Relaxed structures from a DFT study of a Ga vacancy near the interface of Al2O3 on In0.5Ga0.5As(110)

They can include metastable forms and reference structures, such as a clean host or a free molecule. Learned potentials proposed many of the starting structures, and made any amorphous part.

A periodic cell (Al60As54Ga29H4In24O90, net moment 1 μB), relaxed in r2SCAN:
261
Lattice="11.849 0 0 0 12.4576 0 0.4713 -0.3127 30.4117" pbc="T T T"
As 1.631 4.115 0.159
As 1.609 8.23 0.213
As 7.359 8.276 0.184
As 1.609 12.414 0.332
As 7.817 4.163 0.429
Ga 3.071 6.183 0.502
Ga 9.073 1.919 0.642
Ga 8.902 6.473 0.661
Ga 8.938 10.051 0.72
As 7.722 12.296 0.804
Ga 2.723 2.075 0.885
Ga 2.709 10.289 0.873
H 8.523 12.311 2.09
In 0.2 4.123 2.371
In 6.101 4.161 2.491
In 0.258 8.219 2.468
In 6.05 8.204 2.476
In 0.148 12.35 2.521
As 4.435 2.11 2.631
As 4.415 6.16 2.594
As 10.421 6.199 2.578
As 10.464 2.024 2.651
As 4.389 10.245 2.657
As 10.422 10.237 2.662
In 5.827 12.391 2.706
As 1.665 4.105 4.595
As 7.639 4.089 4.624
As 7.601 8.223 4.617
Ga 3.039 2.04 4.707
Ga 8.976 2 4.676
Ga 3.101 6.141 4.676
Ga 9.01 6.173 4.654
As 1.713 8.207 4.664
Ga 3.047 10.293 4.746
Ga 8.965 10.294 4.679
As 1.702 12.383 4.657
As 7.574 12.382 4.694
In 6.038 4.071 6.717
In 11.922 4.072 6.686
In 6.025 8.21 6.731
In 11.923 8.228 6.718
As 10.321 10.307 6.744
In 11.934 12.378 6.726
In 6.009 -0.07 6.807
As 4.41 2.009 6.77
As 10.324 1.989 6.763
As 4.425 6.135 6.751
As 10.329 6.151 6.751
As 4.43 10.293 6.792
Ga 3.009 2.002 8.825
As 1.643 4.072 8.795
As 7.609 4.064 8.822
Ga 3.026 6.143 8.79
Ga 8.97 6.151 8.84
As 1.661 8.222 8.82
As 7.598 8.215 8.838
Ga 3.041 10.289 8.848
Ga 8.954 10.3 8.818
As 1.672 12.366 8.816
As 7.587 -0.082 8.895
Ga 8.968 1.983 8.864
As 4.378 6.144 10.844
As 4.348 1.985 10.908
In 5.963 4.045 10.873
In 11.892 4.051 10.886
As 10.318 6.141 10.933
In 11.914 8.243 10.915
As 4.425 10.266 10.911
As 10.29 10.3 10.885
In 11.937 12.34 10.907
In 5.962 -0.065 10.975
As 10.322 1.961 10.958
In 6.017 8.19 10.95
As 1.661 4.059 12.947
Ga 2.974 6.156 12.867
Ga 2.993 1.965 12.993
Ga 8.933 1.961 13.045
As 7.537 4.019 12.967
Ga 8.873 6.087 12.972
As 7.601 8.207 13.045
Ga 3.146 10.27 13.026
Ga 8.953 10.343 12.976
As 1.71 12.293 12.987
As 7.53 -0.059 13.073
As 1.617 8.25 13.064
As 4.357 6.228 14.859
In 11.364 8.345 14.851
In 11.782 12.118 14.897
In 5.838 4.106 14.976
As 10.24 5.992 15.05
As 10.477 1.923 15.055
As 4.336 1.999 15.09
In 11.995 4.031 15.066
As 4.665 10.351 15.089
As 9.877 10.382 15.194
In 6.154 8.176 15.263
In 6.213 0.129 15.377
Ga 2.655 6.252 16.596
As 1.342 8.284 16.616
Ga 2.905 10.15 16.749
Ga 2.801 1.984 17.017
As 7.548 3.637 16.951
As 1.629 12.277 16.97
Ga 8.93 5.835 17.135
As 1.484 4.18 17.318
Ga 9.885 1.574 17.445
As 6.868 7.039 17.507
As 7.459 1.243 17.596
H 6.614 4.092 18.026
H 3.427 9.589 18.197
O 3.428 6.661 18.289
O 10.711 9.859 18.272
O 10.87 2.829 18.515
O 10.601 0.461 18.919
O 3.446 1.481 18.887
O 9.942 5.462 18.868
Al 11.13 11.284 19.1
O 4.965 4.115 19.157
Al 11.385 4.459 19.155
Al 2.175 0.157 19.321
Al 3.792 5.371 19.416
Al 3.881 7.987 19.386
Al 7.129 8.448 19.526
O 5.263 9.107 19.52
O 8.132 9.909 19.468
Al 9.841 9.118 19.561
O 8.857 7.699 19.836
O 0.88 11.267 19.822
Al 11.244 1.817 19.988
Al 4.029 2.737 19.992
O 6.357 11.608 19.952
O 2.78 4.133 20.233
O 3.305 11.298 20.207
O 1.169 1.408 20.269
Al 9.009 6.07 20.261
O 2.297 8.401 20.27
Al 4.968 10.65 20.324
Al 6.249 4.078 20.398
O 0.706 5.727 20.393
O 4.527 6.642 20.428
O 5.955 2.373 20.515
O 7.378 5.409 20.538
Al 1.972 10.139 20.548
Al 6.396 0.721 20.661
O 11.316 8.529 20.695
O 10.111 10.772 20.69
Al 8.194 11.174 20.657
O 11.022 3.613 20.781
Al 0.833 7.427 20.896
O 8.123 0.526 21.034
O 6.77 7.984 21.333
Al 1.664 4.646 21.502
Al 5.918 6.412 21.532
O 10.708 1.174 21.648
O 3.583 2.151 21.657
Al 1.899 1.815 21.81
O 5.41 4.607 21.863
O 9.854 5.949 21.867
Al 11.197 9.961 21.92
O 5.327 0.409 22.006
O 1.236 9.972 22.145
O 5.047 10.203 22.079
Al 9.044 1.411 22.195
Al 10.238 4.223 22.25
O 7.817 10.491 22.31
O 1.185 3.224 22.541
Al 6.521 9.259 22.506
O 8.786 3.146 22.588
O 2.648 5.474 22.706
O 0.611 7.088 22.707
O 1.458 0.511 22.948
Al 4.896 1.981 22.932
Al 11.51 0.429 23.04
Al 10.665 7.186 22.973
O 5.208 6.666 23.122
O 10.454 8.908 23.165
Al 4.826 11.631 23.196
Al 4.358 5.075 23.312
O 11.066 11.254 23.259
O 8.972 0.452 23.683
O 11.164 4.402 23.726
Al 2.001 9.693 23.705
O 2.923 8.213 23.827
O 6.501 1.982 23.861
Al 2 6.65 23.91
Al 8.011 11.382 23.87
O 4.329 3.441 23.999
O 4.151 0.746 24.096
Al 7.639 3.32 24.092
O 3.256 10.919 24.111
O 6.2 8.769 24.151
O 6.321 11.703 24.157
O 11.214 1.572 24.345
Al 0.504 3.008 24.303
Al 4.568 7.696 24.378
Al 2.413 0.576 24.46
O 6.959 4.776 24.627
O 10.177 6.743 24.608
Al 10.756 10.06 24.569
O 2.114 2.249 24.942
O 3.653 6.056 24.893
O 0.734 9.714 24.9
O 8.898 10.298 24.925
Al 6.054 0.682 25.246
Al 9.529 1.291 25.214
O 8.865 2.943 25.329
Al 11.28 5.366 25.255
O 0.955 6.424 25.391
Al 3.742 2.828 25.538
O 12.137 3.865 25.857
Al 6.607 8.545 25.869
Al 3.377 11.043 25.949
O 2.114 -0.176 26.021
O 7.764 0.514 25.953
O 7.573 7.044 26.045
Al 9.325 7.067 26.14
O 4.869 8.22 26.095
O 5.041 1.816 26.304
Al 6.896 5.345 26.259
O 10.808 10.352 26.346
O 4.982 11.498 26.282
Al 3.829 5.641 26.625
O 3.038 4.017 26.716
O 10.247 5.682 26.754
O 2.563 9.736 26.807
Al 0.69 9.977 26.751
Al 9.023 10.136 26.759
O 10.135 1.448 26.862
O 7.181 9.852 26.903
Al 9.032 3.078 27.134
O 5.423 5.479 27.062
Al 1.227 6.851 27.137
Al 1.37 3.698 27.251
O 9.492 8.405 27.273
O 2.948 6.995 27.421
O 7.779 4.341 27.455
Al 3.788 8.596 27.49
O 12.19 8.309 27.578
Al 7.959 0.375 27.717
Al 5.802 10.765 27.673
Al 1.801 0.348 27.784
O 0.985 1.999 27.805
O 0.789 5.303 27.949
O 0.534 11.491 27.942
O 9.116 11.499 27.964
Al 4.989 1.242 28.06
Al 11.124 1.883 28.237
O 6.319 -0.088 28.281
O 3.425 0.574 28.259
O 8.087 2.025 28.262
O 10.444 3.535 28.307
Al 10.899 5.238 28.346
O 4.785 9.609 28.459
Al 10.701 8.281 28.616
Al 6.987 3.356 28.822
Al 10.76 11.508 28.781
O 5.461 2.617 28.977
O 10.536 6.632 29.349
O 10.722 0.736 29.499
O 10.607 9.84 29.491
H 4.609 5.879 29.762

A periodic cell (Al60As54Ga29H4In24O90, net moment 1 μB), relaxed in r2SCAN:
261
Lattice="11.849 0 0 0 12.4576 0 0.4713 -0.3127 30.4117" pbc="T T T"
As 1.626 4.114 0.154
As 1.611 8.232 0.199
As 7.359 8.277 0.174
As 1.609 12.415 0.328
As 7.82 4.165 0.43
Ga 3.068 6.181 0.494
Ga 9.074 1.921 0.644
Ga 8.901 6.476 0.659
Ga 8.935 10.053 0.716
As 7.722 12.299 0.804
Ga 2.721 2.076 0.88
Ga 2.713 10.29 0.862
H 8.523 12.311 2.09
In 0.199 4.12 2.368
In 6.099 4.157 2.486
In 0.259 8.218 2.453
In 6.048 8.202 2.463
In 0.147 12.347 2.517
As 4.433 2.108 2.626
As 4.414 6.156 2.584
As 10.422 6.199 2.572
As 4.39 10.244 2.648
As 10.465 2.021 2.652
As 10.421 10.234 2.655
In 5.827 12.39 2.704
As 1.664 4.098 4.59
As 7.639 4.082 4.617
Ga 9.009 6.167 4.647
As 1.714 8.201 4.644
As 7.6 8.216 4.603
Ga 3.037 2.033 4.702
Ga 8.975 1.992 4.676
Ga 3.099 6.134 4.666
Ga 3.047 10.287 4.737
Ga 8.963 10.288 4.672
As 1.701 12.376 4.652
As 7.573 12.376 4.694
In 6.034 4.059 6.705
In 11.922 4.061 6.684
As 4.421 6.122 6.741
As 10.331 6.141 6.741
In 6.018 8.2 6.71
In 11.926 8.219 6.696
As 10.321 10.297 6.735
In 11.934 12.367 6.722
As 4.406 1.998 6.766
As 10.325 1.977 6.763
As 4.427 10.285 6.785
In 6.008 12.378 6.808
Ga 3.01 1.982 8.824
As 7.61 4.048 8.804
As 1.64 4.052 8.797
Ga 3.02 6.127 8.779
Ga 8.969 6.135 8.829
As 1.659 8.207 8.791
As 7.6 8.203 8.807
Ga 3.039 10.275 8.844
Ga 8.954 10.289 8.808
As 1.666 12.351 8.817
Ga 8.968 1.968 8.864
As 7.586 12.363 8.897
In 5.964 4.022 10.848
As 4.385 6.121 10.828
As 4.354 1.957 10.906
In 11.888 4.033 10.891
As 10.32 6.128 10.919
In 6.011 8.178 10.903
In 11.922 8.228 10.886
As 4.42 10.255 10.912
As 10.289 10.279 10.871
In 11.925 12.325 10.907
In 5.976 -0.092 10.991
As 10.308 1.945 10.969
Ga 2.97 6.159 12.839
As 1.669 4.046 12.947
As 7.539 3.997 12.944
Ga 2.977 1.936 12.978
Ga 8.894 6.059 12.971
As 1.613 8.233 13.002
As 7.612 8.176 12.984
Ga 3.115 10.253 13.014
Ga 8.995 10.293 12.991
As 1.681 12.277 12.993
As 7.535 -0.116 13.108
Ga 8.923 1.922 13.068
In 5.786 4.084 14.889
As 4.277 6.192 14.903
In 11.771 12.084 14.937
As 10.309 6.01 15.013
In 11.621 8.32 14.953
As 10.483 1.904 15.069
As 4.305 1.975 15.09
In 12.015 4.01 15.082
In 6.017 8.167 15.062
As 4.539 10.326 15.14
As 9.943 10.265 15.188
In 6.165 0.101 15.389
Ga 2.556 6.357 16.654
Ga 2.753 9.946 16.81
As 7.49 3.687 16.894
Ga 2.778 1.962 17.034
As 1.643 12.225 16.991
Ga 9.022 5.691 17.072
As 1.077 8.19 17.128
As 1.508 4.178 17.338
As 7.173 7.329 17.32
Ga 9.882 1.588 17.456
As 7.439 1.32 17.617
H 6.579 4.208 17.961
O 3.588 6.656 18.242
H 3.504 9.483 18.234
O 10.649 9.917 18.271
O 10.875 2.835 18.512
O 9.955 5.445 18.839
O 10.575 0.478 18.939
O 3.453 1.477 18.907
Al 11.416 4.459 19.148
Al 11.129 11.309 19.114
O 5.009 4.108 19.176
Al 2.178 0.15 19.33
Al 3.842 5.38 19.407
Al 3.902 8.012 19.361
O 8.133 9.909 19.522
Al 7.128 8.464 19.598
O 5.327 9.096 19.555
Al 9.844 9.128 19.566
O 8.852 7.686 19.769
O 0.878 11.263 19.844
O 6.363 11.623 19.95
Al 11.238 1.831 19.994
Al 4.036 2.742 20.001
O 2.817 4.159 20.235
Al 9.024 6.063 20.231
O 3.314 11.276 20.203
O 1.165 1.411 20.271
O 2.33 8.386 20.307
Al 4.985 10.652 20.335
Al 6.269 4.077 20.438
O 0.71 5.715 20.389
O 4.571 6.657 20.42
O 7.39 5.416 20.499
O 5.954 2.38 20.584
Al 1.978 10.124 20.552
Al 6.392 0.722 20.683
O 11.306 8.534 20.693
O 10.117 10.79 20.713
Al 8.215 11.189 20.69
O 11.009 3.618 20.774
Al 0.834 7.427 20.862
O 8.121 0.537 21.054
O 6.819 7.976 21.381
Al 1.69 4.659 21.501
Al 5.925 6.424 21.556
O 10.707 1.187 21.659
O 3.577 2.161 21.664
Al 1.893 1.821 21.811
O 9.858 5.962 21.846
O 5.448 4.634 21.895
Al 11.206 9.972 21.928
O 5.307 0.396 22.01
O 5.06 10.198 22.089
Al 9.045 1.427 22.207
Al 10.237 4.236 22.244
O 1.238 9.974 22.151
O 7.823 10.504 22.334
O 1.187 3.239 22.533
Al 6.534 9.268 22.537
O 8.78 3.164 22.591
O 2.665 5.483 22.714
O 0.615 7.089 22.688
Al 4.895 1.981 22.931
Al 11.509 0.438 23.047
O 1.457 0.521 22.954
Al 10.672 7.195 22.963
O 5.202 6.692 23.133
O 10.461 8.916 23.17
Al 4.821 11.625 23.207
Al 4.372 5.09 23.338
O 11.072 11.263 23.272
O 8.977 0.464 23.691
O 11.162 4.412 23.72
Al 1.999 9.698 23.712
O 2.921 8.219 23.844
O 6.501 1.983 23.859
Al 1.998 6.66 23.902
Al 8.011 11.4 23.894
O 4.333 3.446 23.999
O 4.151 0.753 24.106
Al 7.63 3.328 24.097
O 3.26 10.919 24.117
O 6.2 8.782 24.177
O 6.317 11.709 24.165
O 11.216 1.587 24.349
Al 0.506 3.022 24.298
Al 4.564 7.709 24.398
Al 2.411 0.591 24.465
O 6.941 4.78 24.638
O 10.173 6.747 24.598
Al 10.757 10.067 24.577
O 2.115 2.264 24.941
O 3.663 6.061 24.906
O 0.735 9.721 24.908
O 8.899 10.304 24.935
Al 9.535 1.305 25.218
Al 11.279 5.375 25.249
Al 6.047 0.688 25.251
O 8.86 2.954 25.332
O 0.954 6.434 25.384
Al 3.744 2.838 25.54
O 12.139 3.877 25.852
Al 6.605 8.551 25.891
O 2.114 -0.166 26.023
O 7.762 0.516 25.953
Al 3.376 11.051 25.954
O 7.572 7.049 26.051
Al 9.325 7.074 26.133
O 4.867 8.23 26.115
O 5.044 1.828 26.309
Al 6.893 5.353 26.27
O 4.981 11.506 26.29
O 10.809 10.361 26.355
Al 3.831 5.649 26.639
O 3.041 4.024 26.72
O 10.249 5.692 26.749
O 2.562 9.748 26.816
Al 0.69 9.985 26.757
Al 9.024 10.143 26.768
O 10.134 1.459 26.865
O 7.181 9.861 26.919
Al 9.03 3.088 27.138
O 5.424 5.49 27.081
Al 1.226 6.858 27.133
Al 1.37 3.706 27.248
O 9.493 8.41 27.27
O 2.945 7.004 27.426
O 7.78 4.35 27.461
Al 3.782 8.606 27.507
O 12.189 8.316 27.577
Al 7.956 0.383 27.718
Al 5.799 10.775 27.684
Al 1.801 0.357 27.788
O 0.984 2.008 27.803
O 0.789 5.31 27.944
O 0.535 11.501 27.944
O 9.116 11.509 27.967
Al 4.989 1.254 28.066
Al 11.125 1.892 28.239
O 6.317 -0.077 28.287
O 3.425 0.587 28.261
O 8.084 2.033 28.261
O 10.444 3.545 28.306
Al 10.9 5.247 28.342
O 4.78 9.622 28.473
Al 10.7 8.287 28.614
Al 6.987 3.365 28.828
Al 10.761 11.516 28.783
O 5.461 2.628 28.984
O 10.536 6.638 29.346
O 10.723 0.745 29.5
O 10.606 9.846 29.488
H 4.603 5.875 29.752

A periodic cell (Al60As54Ga29H4In24O90, charge -1), relaxed in r2SCAN:
261
Lattice="11.849 0 0 0 12.4576 0 0.4713 -0.3127 30.4117" pbc="T T T"
As 1.659 4.132 0.144
As 1.638 8.242 0.188
As 7.372 8.26 0.181
As 1.639 12.44 0.306
As 7.822 4.136 0.411
Ga 3.101 6.197 0.489
Ga 9.083 1.896 0.637
Ga 8.909 6.446 0.651
Ga 8.953 10.026 0.722
Ga 2.746 10.307 0.817
As 7.739 12.279 0.804
Ga 2.772 2.101 0.853
H 8.548 12.291 2.085
In 0.24 4.138 2.36
In 0.288 8.231 2.443
In 6.132 4.178 2.489
In 6.075 8.224 2.473
In 0.187 12.369 2.499
As 10.497 2.04 2.625
As 4.467 2.132 2.615
As 4.446 6.179 2.582
As 10.45 6.209 2.554
As 4.419 10.272 2.609
As 10.459 10.254 2.639
In 5.859 12.415 2.707
As 1.744 -0.035 4.629
As 1.704 4.142 4.582
As 7.683 4.131 4.61
Ga 9.056 6.212 4.64
As 1.752 8.243 4.631
As 7.647 8.264 4.593
As 7.619 -0.033 4.682
Ga 9.021 2.041 4.658
Ga 3.08 2.08 4.693
Ga 3.14 6.178 4.665
Ga 3.087 10.331 4.7
Ga 9.012 10.336 4.659
In 0.139 -0.014 6.706
As 10.375 2.051 6.739
In 0.128 4.131 6.686
In 6.087 4.133 6.708
As 4.471 6.194 6.734
As 10.384 6.21 6.73
In 0.131 8.286 6.699
In 6.072 8.268 6.705
As 4.48 10.355 6.733
As 10.379 10.369 6.709
In 6.06 -0.008 6.8
As 4.46 2.07 6.75
As 1.734 -0.005 8.784
Ga 3.083 2.083 8.824
Ga 9.028 2.071 8.847
As 1.707 4.149 8.787
As 7.668 4.149 8.8
Ga 3.082 6.225 8.785
Ga 9.033 6.233 8.828
As 1.718 8.303 8.788
As 7.661 8.297 8.792
Ga 3.1 10.37 8.791
Ga 9.014 10.384 8.782
As 7.649 0.004 8.876
As 4.442 6.239 10.838
As 4.498 10.375 10.824
As 10.365 10.401 10.824
In 11.99 0.001 10.873
As 4.435 2.088 10.904
As 10.379 2.082 10.935
In 6.047 4.158 10.869
In 11.968 4.162 10.892
As 10.391 6.251 10.912
In 6.077 8.287 10.896
In 11.993 8.348 10.905
In 6.049 0.029 10.981
As 1.761 -0.028 12.932
As 1.74 4.195 12.949
Ga 3.043 6.317 12.876
Ga 3.195 10.405 12.913
Ga 9.069 10.415 12.934
Ga 3.053 2.088 12.985
Ga 8.995 2.079 13.037
As 7.626 4.17 12.965
Ga 9.005 6.234 13.001
As 7.676 8.316 12.971
As 1.689 8.39 13.015
As 7.634 0.038 13.07
In 5.83 4.257 14.893
As 4.352 6.385 14.936
As 4.683 10.553 14.924
In 11.833 12.255 14.857
As 10.516 2.048 15.038
As 4.337 2.155 15.115
In 12.056 4.145 15.069
As 10.446 6.223 15.054
In 6.109 8.363 15.085
In 11.808 8.551 15.09
As 10.031 10.428 15.114
In 6.234 0.31 15.329
Ga 2.621 6.518 16.705
Ga 3.085 10.411 16.75
As 1.621 -0.035 16.896
As 7.537 3.889 16.89
Ga 2.762 2.078 17.078
Ga 9.078 5.874 17.064
As 1.464 8.584 17.189
As 1.506 4.333 17.338
As 7.393 7.677 17.325
Ga 9.894 1.639 17.43
As 7.454 1.516 17.583
H 6.671 4.444 17.979
H 4.059 10.507 17.977
O 10.301 10.062 18.116
O 3.617 6.58 18.335
O 10.926 2.847 18.498
Al 9.025 9.072 18.555
O 10.481 0.478 18.922
O 3.347 1.444 18.915
O 9.956 5.537 18.875
O 5.035 3.972 19.202
Al 11.378 4.477 19.18
Al 10.891 11.246 19.177
Al 2.042 0.028 19.305
Al 3.854 5.221 19.399
Al 3.891 7.776 19.603
O 5.127 9 19.572
O 7.79 10.027 19.564
O 5.787 11.808 19.589
Al 6.899 8.46 19.701
O 0.708 11.19 19.654
O 8.77 7.825 19.841
Al 11.177 1.799 19.988
Al 4.035 2.618 20.027
Al 8.977 6.17 20.231
Al 4.709 10.643 20.186
O 3.014 11.127 20.206
O 1.077 1.318 20.293
O 2.813 4.056 20.254
O 0.694 5.63 20.426
O 2.41 8.234 20.448
Al 1.625 9.903 20.444
Al 6.286 3.977 20.483
O 4.603 6.428 20.507
Al 6.262 0.574 20.633
O 5.951 2.28 20.646
O 7.379 5.383 20.55
O 11.765 8.722 20.626
O 10.914 3.581 20.769
O 10.127 10.857 20.801
Al 0.892 7.325 20.935
Al 8.389 11.021 20.864
O 7.988 0.329 21.044
O 6.7 7.92 21.43
Al 1.685 4.564 21.512
O 10.594 1.148 21.649
Al 5.965 6.287 21.642
O 3.533 2.075 21.689
Al 1.846 1.732 21.804
O 9.809 5.955 21.847
Al 11.211 9.916 21.894
O 5.502 4.5 21.984
O 5.005 10.191 21.998
O 5.279 0.334 22.057
Al 8.911 1.327 22.159
Al 10.134 4.19 22.225
O 1.224 10.087 22.188
O 7.788 10.391 22.414
O 1.137 3.165 22.528
Al 6.416 9.249 22.543
O 8.678 3.085 22.562
O 2.644 5.408 22.723
O 0.572 6.987 22.73
Al 4.865 1.904 22.94
Al 11.425 0.375 23.02
O 1.38 0.478 22.977
Al 10.636 7.122 22.997
O 10.444 8.844 23.11
O 5.19 6.585 23.193
Al 4.754 11.549 23.186
O 10.995 11.211 23.305
Al 4.345 5 23.363
O 8.89 0.396 23.674
O 11.069 4.353 23.708
Al 1.972 9.655 23.685
O 2.873 8.148 23.838
O 6.445 1.901 23.9
Al 1.964 6.581 23.924
O 4.284 3.368 24.025
Al 7.944 11.33 23.96
O 4.091 0.695 24.138
Al 7.562 3.253 24.09
O 3.254 10.832 24.136
O 6.09 8.741 24.18
O 6.238 11.608 24.18
O 11.144 1.527 24.331
Al 0.434 2.953 24.275
Al 4.506 7.638 24.412
Al 2.344 0.541 24.473
O 6.913 4.718 24.647
O 10.124 6.707 24.623
Al 10.724 9.986 24.56
O 3.597 5.994 24.926
O 0.706 9.641 24.901
O 2.047 2.208 24.965
O 8.852 10.197 24.95
Al 9.485 1.238 25.187
Al 11.216 5.308 25.245
Al 5.968 0.595 25.259
O 8.797 2.876 25.323
O 0.9 6.354 25.394
Al 3.696 2.75 25.553
O 12.068 3.806 25.833
O 7.708 0.399 25.941
Al 6.545 8.498 25.886
O 2.072 -0.237 26.026
Al 3.341 10.985 25.953
O 7.516 6.995 26.052
O 4.817 8.149 26.139
Al 9.267 7.013 26.153
O 5.011 1.766 26.333
Al 6.846 5.29 26.273
O 4.937 11.456 26.323
O 10.772 10.273 26.351
O 2.995 3.952 26.727
Al 3.783 5.576 26.653
Al 0.657 9.913 26.742
O 10.076 1.379 26.846
O 10.185 5.619 26.752
O 2.527 9.685 26.828
Al 8.987 10.064 26.773
O 7.133 9.794 26.928
Al 8.977 3.016 27.121
O 5.378 5.408 27.088
Al 1.181 6.781 27.134
Al 1.317 3.631 27.212
O 9.444 8.338 27.296
O 2.897 6.93 27.444
O 7.736 4.285 27.463
Al 3.733 8.539 27.528
O 12.153 8.243 27.577
Al 7.92 0.305 27.706
Al 5.758 10.709 27.703
Al 1.764 0.293 27.79
O 0.939 1.944 27.793
O 0.738 5.227 27.933
O 0.501 11.434 27.939
O 9.082 11.435 27.968
Al 4.961 1.189 28.079
Al 11.079 1.819 28.207
O 8.032 1.961 28.244
O 6.287 -0.147 28.309
O 3.388 0.542 28.253
O 10.395 3.467 28.288
Al 10.851 5.17 28.335
O 4.735 9.56 28.494
Al 10.672 8.225 28.617
Al 6.953 3.298 28.832
Al 10.731 11.452 28.769
O 5.431 2.552 29.023
O 10.519 6.57 29.343
O 10.7 0.683 29.483
O 10.596 9.787 29.486
H 4.646 5.895 29.756
